W3SnS4Se4 (Pm), neutral Sn on the W site (next to 1 S and 5 Se), 24 atoms per supercell, pure elements as reference / OFR2 (remark: doubtful: it includes the strain energy of another functional's geometry) / formation enthalpy: 3.74 eV
Ti3W (Cmcm), neutral W monovacancy, 32-atom supercell, W-rich conditions / r²SCAN+rVV10 / formation enthalpy: 1.40 eV
Mg4Rh2AuCu (R-3m), neutral Rh monovacancy, 32 atoms per supercell, pure elements as reference / MACE-MPA-0 (machine-learned potential) / formation enthalpy: 0.91 eV
Ir5Co3 (Cmmm), neutral Co on the Ir site (site 1 of 3), 32-atom supercell, Ir-rich conditions / MACE-MPA-0 (machine-learned potential) / formation enthalpy: -0.05 eV
InAlS2 (I4/mcm), neutral Al self-interstitial, 32 atoms per supercell, pure elements as reference / r²SCAN+SOC (remark: doubtful: it includes the strain energy of another functional's geometry) / formation enthalpy: 2.64 eV
Mg3Cd2HgTe6 (P3m1), neutral Hg monovacancy, 48 atoms per supercell, pure elements as reference / AM05 (remark: doubtful: it includes the strain energy of another functional's geometry) / formation enthalpy: 2.07 eV
KBC4N4 (I41/a), neutral C self-interstitial, 40 atoms per supercell, pure elements as reference / SOGGA11 (remark: doubtful: it includes the strain energy of another functional's geometry) / formation enthalpy: 3.25 eV
GaAl5N6 (P3m1), neutral Al monovacancy (site 1 of 5), 48 atoms per supercell, pure elements as reference / PBEsol (remark: doubtful) / formation enthalpy: 9.20 eV
TiNi7 (P-6m2), neutral Ni monovacancy (site 2 of 3), 24-atom supercell, Ni-rich conditions / r²SCAN+rVV10 (remark: doubtful: it includes the strain energy of another functional's geometry) / formation enthalpy: 1.58 eV
Pb8Se3Te5 (P-4m2), neutral Te vacancy (site 4 of 4), 32-atom cell, from the pure elements / HSE06 (remark: doubtful: it includes the strain energy of another functional's geometry) / formation enthalpy: 2.25 eV
WMoSSe3, neutral Se monovacancy (site 2 of 3) in a sheet, 36 atoms per supercell, pure elements as reference / PET-OMAD-S+D3(BJ) (machine-learned potential) / formation enthalpy: 2.79 eV
NaAu3TiTe4 (P-43m), neutral Ti vacancy, 36-atom cell, from the pure elements / r²SCAN / formation enthalpy: 4.20 eV